{"formula": "W8Ti7", "sg": "P4_2/mnm, #136", "xc": "r2SCAN", "ΔH_f [eV atom⁻¹]": 0.05}
{"formula": "CuZr3O", "sg": "Cmcm, #63", "xc": "r2SCAN", "ΔH_f [eV atom⁻¹]": -1.28}